Calculated properties

pyrite-type GeO2 | DFT-r2SCAN | D_calc: 6.72 g cm⁻³ | energy relative to competing phases: 238 meV atom⁻¹ | cohesive energy (E_coh): 4.77 eV/atom [expt.: GeO2 (phase not stated): cohesive energy = 5.01 eV per atom (heats of formation); GeO2 (α, tetragonal, P42/mnm): density = 6.239 g/cm³ (293 K)]
orthorhombic Fe4O5 [No. 63] | r2SCAN+U | ΔHf: -1.54 eV/atom
chalcopyrite MgSiP2, temperature: 300 | DFT-r2SCAN | κL,c(300 K) from DFT (r2SCAN) + phonon BTE: 26.11 W m⁻¹ K⁻¹
rhombohedral CaOs3PtSb12(13-41) surface [No. 148] | DFT-r2SCAN (remark: may be polar) | surface energy σ: 1.09 J m⁻²